Computed values

| formula | space group | case | method | remark | result |
|---|---|---|---|---|---|
| ZrSi₂ | Cmcm | vacancy-mediated Mn diffusion, Zr-site substitution with a V_Zr partner, c < a < b setting, rich conditions bounded by elemental references or zero vacancy formation energy, other phases neglected | RPBE on r²SCAN geometries | the same calculation in r2SCAN missed its lab check; diffusion in real samples may be far faster | activation energy of diffusion with equilibrium vacancies, Zr-rich 6.64 eV; activation energy of diffusion with equilibrium vacancies, Si-rich 4.98 eV |
| amorphous In-Ga-Zn oxide (In:Ga:Zn = 4:1:1) | - | In atom (bonded to 6 O; 3.10 Å from the defect) at an O vacancy holding two H (charge +2; as one H on metal and a hydroxyl; the missing O was bonded to 3 In; nearest metals In at 2.1 Å, In at 2.1 Å, In at 2.2 Å, In at 3.0 Å and In at 3.5 Å) | LAK on r²SCAN geometries | such values missed their lab check, which had only other elements; a learned potential made the glass; the structure isn't a minimum in HSE06 | ¹¹⁵In quadrupolar coupling constant C_Q 112 MHz |
| amorphous gallium-zinc oxide (1:5 Ga:Zn) | - | Zn atom (bonded to 4 O; 3.51 Å from the defect) at an O vacancy holding two H (charge 0; as two H on metals; the missing O was bonded to 4 Zn; nearest metals Zn at 1.6 Å, Zn at 2.1 Å, Zn at 2.1 Å, Zn at 2.7 Å and Zn at 3.5 Å) | LAK on r²SCAN geometries | such values missed their lab check; a learned potential made the glass; includes a lasting rearrangement of the glass | ⁶⁷Zn quadrupolar coupling constant C_Q 18.7 MHz |
| Si2N2O | Cmc21 | Co on Si's site, charge -1, spin 2, about C1 symmetry, nucleus: Co with 1 O at 1.79 Å and 3 N at 1.88 Å, part of the defect and with the most spin | PBEsol on HSE06 geometries | transition-metal guests' couplings missed their lab check; the orbital term is left out, and may be large | isotropic hyperfine coupling constant of ⁵⁹Co -101 MHz; b(⁵⁹Co) (defined by A∥ = a + 2b) 33.7 MHz |
| Si at the coincidence boundary between Ir (111) and TiN (001) | - | one solute per 1.02 nm² of interface, lattice-matched at 16:11 surface cells with a 4.3° twist, mismatch strain of 3.6% and 0.3% taken up by TiN | DFT (PBEsol) | not checked against measurements; an idealized interface, with no sites tried inside the TiN | segregation energy at the most stable site, relative to a substitutional site in bulk Ir (negative = favorable segregation) -0.58 eV |
| otherwise clean Si(001)-(2×1) with one subsurface Ge atom directly below the reaction site | - | reaction SiH3* → SiH2* + H* (decomposition of an adsorbed fragment; the group's H moves to a surface Si atom that is three or more bonds from its site) at the two atoms of one dimer (Si-SiH3 and Si-H), 2.36 nm² simulation cell | r²SCAN+rVV10 | this method missed its lab check on barriers; a bare dimer is flat rather than buckled in some state; a spin crossing wasn't calculated; a structure isn't fully relaxed | activation energy barrier (Ea) 0.90 eV; activation energy of the reverse reaction 0.41 eV |
| ZrSiO4 | I41/amd | La on Zr's site next to interstitial H, charge +2, spin 1, about C1 symmetry, nucleus: O with 1 Si at 1.60 Å, 1 Zr at 2.17 Å and 1 La at 2.41 Å, 2.33 Å from the atom with the most spin | hybrid DFT (HSE06) | the defect's images may have set the spin's place | ¹⁷O Fermi contact term -5.87 MHz; A_dip(¹⁷O) (A∥ = A_iso + 2A_dip) -16.0 MHz; CQ(¹⁷O) 4.49 MHz; η 0.25; N↑ − N↓ in the atom's Voronoi cell 0.181 electrons; spin-up minus spin-down s occupation in the atom's PAW sphere 0.003 electrons |
| 4H-SiC(0001) (H-covered, one H atop each uppermost Si) | - | one impact of a neutral 25 eV Ar atom, incident along the surface normal, aim point 0.1 Å from the topmost Si, trajectory 0.10 Å from H (1.5 Å above the top) and 0.10 Å from a top Si, T = 0 K, depth measured down from the topmost host atom (negative above) | r²SCAN molecular dynamics | one trajectory, not a mean | kinetic energy carried by the projectile 35.6 fs into the trajectory 7.78 eV; kinetic energy carried by the projectile 49.9 fs into the trajectory 1.19 eV; kinetic energy carried by the projectile 103.9 fs into the trajectory 3.28 eV; kinetic energy carried by the projectile 133.9 fs into the trajectory 3.68 eV; kinetic energy carried by the projectile 148.4 fs into the trajectory 3.80 eV; kinetic energy carried by the projectile 177 fs into the trajectory 3.90 eV |
| β-Si₃N₄(101̄0) with NH₂ and NH coverages of 4.5 and 4.5 nm⁻² | - | etch step (*N)3Si(OH) + H2O(g) + H2O(g) → (*N)2Si(OH)2 + *NH + H2O(g) (H2O breaking the Si-N back bond, with a second H2O as the proton's relay), lateral cell size: 1.32 nm² | r²SCAN+rVV10 | charges from the smooth valence density | Bader charge on the reacting N in the TS -2.20 e; Bader charge on the reacting Si in the TS 3.12 e |
| wurtzite GaN | - | pair made of the Be interstitial and As replacing N, q = +2 | DFT (r2SCAN) | such values missed their lab check | ΔEB(N 1s) relative to the perfect crystal (initial state, mean of 2 atoms 2.1 Å from the defect centre) 1.40 eV; ΔEB(N 1s) relative to the perfect crystal (initial state, mean of 2 atoms 2.8 Å from the defect centre) 0.77 eV; initial-state N 1s core-level binding energy shift relative to the pristine crystal for an atom 2.9 Å from the defect center 1.40 eV; initial-state N 1s core-level binding energy shift relative to the pristine crystal for an atom 4.2 Å from the defect center 0.56 eV |
| H₂O₂-mediated Al-N cleavage of cluster Al(NH₂)₂(NH₃)-NHAl(NH₂)₂(NH₃) (modelling AlN) in aqueous solution, O-O bond kept | - | 1 M etchant, 3 more waters treated explicitly, bond from the metal to the incoming group forms first | B3LYP-D4/C-PCM | this method missed its lab check; the metal has fewer neighbors than in many solids, so may react far more easily than its film; the metal may hold too few waters; ωB97M-V's barriers on metals are below measured ones; forms with a further bridge, which can be much lower, were left out | Gibbs free energy increase at 25 °C between the two points that define the ωB97M-V barrier 56.2 kJ mol⁻¹ |
| uncharged 180° domain wall in an SnS-type monolayer of Sn2STe (Sn and S above, Sn and Te below) | - | wall seeded between two rows, two walls per 10 cells | r²SCAN+rVV10 | not checked against measurements; the wall may be at a saddle, and functionals differ widely | σDW (negative if stripe domains are more stable) 53.80 meV/Å; domain wall thickness from the maximum gradient between adjacent rows 4.4 Å; maximum polar displacement between domain walls normalized to the single-domain value 0.99 |